DFT results

According to r2SCAN, AgC<sub>4</sub>N<sub>3</sub> (Ima2, No. 46) has a static dielectric constant κ of 5.6. At the HSE06 level, KPt<sub>5</sub>(CN)<sub>11</sub> (C2, No. 5) shows a calculated band gap of 4.23 eV.